Calculated properties

germanium diselenide (GeSe$_2$) [No. 164] | DFT (LDA) | near-Fermi-level density of states (DOS, window half-width ≈ 0.2 eV) 0.329 states/eV per atom
Si$_3$C [No. 160], uniaxial strain ε = -4.5% along [1-100] | GFN1-xTB (tight binding) | near-Fermi-level density of states (DOS, window half-width ≈ 0.2 eV) 0.152 states/eV per atom | ⟨v$_F$⟩ 4.083 10⁵ m/s | elastic strain energy 17.08 meV/atom | uniaxial stress (+ tensile, − compressive) -7.307 GPa
TaWSi$_4$ [No. 65] | DFT-PBEsol | near-Fermi-level density of states (DOS, window half-width ≈ 0.2 eV) 0.240 states/eV per atom
ordered Sn$_{0.5}$Si$_{1.5}$GeC [No. 8] | DFT-PBEsol | near-Fermi-level density of states (DOS, window half-width ≈ 0.2 eV) 0.256 states/eV per atom